Calculated properties

We ran DFT (r2SCAN) on a Pb substitutional on Cd in hexagonal LiCdC12 [P6/mmm] (1-in-4 replacement) and found that its density of electronic states g(E) within roughly 0.4 eV on either side of the Fermi level is 0.202 states/eV per atom.